Pd2PtZn2 (space group Cmmm); r2SCAN; EFG asymmetry (Pd): 0.19; Pt-site V_zz: 11.9 ×10²¹ V/m²; EFG asymmetry (Pt): 0.04
Ca6Pt5Ag (space group Cmmm); r2SCAN; EFG asymmetry (Ag): 0.02